Computed values

CMoS (space group No. 36); PBEsol+DMFT; calculated band gap 0.00 eV
CsPdRbSe2(0 1 0) surface (space group No. 44), 19.0 Å film; HSE12; calculated band gap 1.52 eV
Al2Zr3 (space group No. 136); DFT-HSE06; calculated band gap 0.00 eV [experiment: band gap = 0 eV (metallic, no gap)]
CaCuIn (space group No. 189); DFT (LDA); calculated band gap 0.00 eV
Cr4FeNb5(1 0 1) surface (space group No. 123), 9.0 Å film; DFT-PBEsol (remark: doubtful); calculated band gap 0.00 eV
InPt4 (space group No. 74); DFT-r2SCAN; calculated band gap 0.00 eV
Co2GaY2 (space group No. 127); PBEsol+DMFT; calculated band gap 0.00 eV
AlPd2Y3 (space group No. 123); WC; calculated band gap 0.00 eV
GaTeY2(10-10) surface (space group No. 166), 9.3 Å film; DFT-HSE06; calculated band gap 0.00 eV
Ag3Au2Cu2(1 1 0) surface (space group No. 65), 12.0 Å film; SOGGA; calculated band gap 0.00 eV
AgCu5Zn4(1 0 1) surface (space group No. 123), 11.4 Å film; DFT (LDA); calculated band gap 0.00 eV
MgSnSr(0 1 0) surface (space group No. 62), 7.3 Å film; HSEsol; calculated band gap 0.20 eV